DFT results

ωB97X-D3(BJ) run on gaseous SiHFI⁻, singlet, anion of: fluoroiodosilyl radical finished: d(Si–H) = 1.539 angstrom, d(Si–F) = 1.673 angstrom, d(Si–I) = 2.648 angstrom, angle between the Si–F and Si–H bonds = 96 deg, angle between the Si–F and Si–I bonds = 98 deg, angle between the Si–H and Si–I bonds = 90 deg